Calculated properties

hydroxylated (-111) surface of monoclinic ZrO2, with 4.5 bridging OH groups per nm², reaction O-H* + MoO2Cl2 → O-MoO2Cl* + HCl at a full inhibitor layer of acetic acid (bound by AcOH + OH* → C2H3O2* + H2O; 4.5 per nm²), less one molecule per cell,, A = 1.33 nm² per cell by optB88-vdW//r2SCAN+rVV10 (remark: not checked against measurements) -> ΔETS (vs. separated reactants) -0.73 eV, Ea from the adsorbed state 1.18 eV, ΔE‡ shift of the TS level by the inhibitor (inhibited − uninhibited, best site on each) 1.13 eV, reaction energy from the separated reactants to the separated products -0.80 eV
bare Ru(0001), reaction Ru(dmbd)(CO)3 → Ru(dmbd)(CO)2* + CO* (Ru(dmbd)(CO)3 = tricarbonyl(2,3-dimethylbutadiene)ruthenium) at a full inhibitor layer of trimethoxy(propyl)silane (bound by Si(nPr)(OMe)3 → SiC6H15O3* + ½ H2; 1.9 per nm²), less one molecule per cell,, 1.57 nm² cell by rev-vdW-DF2//r2SCAN+rVV10 (remark: not checked against measurements; from a constrained structure, not a true saddle) -> ΔETS (vs. separated reactants) -3.25 eV
bare TiN(100) surface, reaction BuCHCH2 → C6H11* + H* (by C-H scission, with the H going to the surface's N; BuCHCH2 = 1-hexene), A = 1.16 nm² per cell by optB88-vdW//r2SCAN+rVV10 (remark: r2SCAN+rVV10 missed its lab check on barriers) -> ΔETS (vs. separated reactants) 0.37 eV
amorphous SiO2 with 4.1 OH per nm², reaction [CH3O3S]* + Ru(EtCp)2 → EtCp* + [CH3O3S]Ru(EtCp) (Ru(EtCp)2 = bis(ethylcyclopentadienyl)ruthenium) at a full inhibitor layer of methanesulfonic acid (bound by MeSO3H + OH* → CH3SO3* + H2O; 3.4 per nm²), less one molecule per cell,, 1.45 nm² cell by HSE06-D3(BJ)//r2SCAN+rVV10 (remark: not checked against measurements; from a constrained structure, not a true saddle; one patch of a glass that a learned potential made; the constraint may raise the top; the slab has a lower form) -> ΔETS (vs. separated reactants) 3.13 eV, Ea from the adsorbed state 4.08 eV